First-principles data

At the PET-OMat-S (machine-learned potential) level, ilmenite-type MnNiO3 (No. 148) shows a lowest optical phonon at the zone centre (negative if imaginary) of 181.2 cm⁻¹. According to PBEsol, Cu2CdSnSe3S (No. 8) has a lowest optical phonon at the zone centre (negative if imaginary) of 47.85 cm⁻¹. According to PET-OMat-S (machine-learned potential), Zr2AlC (R-3m) has a lowest optical phonon at the zone centre (negative if imaginary) of 169.2 cm⁻¹. According to HSE06, Na2CuAsS4 (No. 121) (fixed Na2CuSbS4 cell) has a lowest optical phonon at the zone centre (negative if imaginary) of 64.35 cm⁻¹. At the SevenNet-0 (machine-learned potential) level, Y2Ru3Pt (No. 166) shows a lowest optical phonon at the zone centre (negative if imaginary) of 56.61 cm⁻¹. According to HSE06, Nb2VRh (P4/mmm) (+4.5% biaxial strain in the (001) plane) has a lowest optical phonon at the zone centre (negative if imaginary) of 49.62 cm⁻¹. According to HSE06+D3, GaCl (No. 12) (+2.4% shear, axes [100] and [010]) has a lowest optical phonon at the zone centre (negative if imaginary) of 70.83 cm⁻¹. According to r2SCAN+D3(BJ), Si3GeTe4I4 (No. 1) (biaxially strained by -2.25% in the (010) plane) has a lowest optical phonon at the zone centre (negative if imaginary) of 30.95 cm⁻¹.